Computed values

Mo_Si substitutional defect at the Σ5 (310)[001] symmetric tilt GB in CoSi2 (fluorite), areal solute density 1/0.89 nm⁻² | PBEsol (remark: not checked against measurements; the solute relaxes over 1 Å off that site) | solute segregation energy to the energetically preferred site from a substitutional site in bulk CoSi2 (negative if bound): -0.82 eV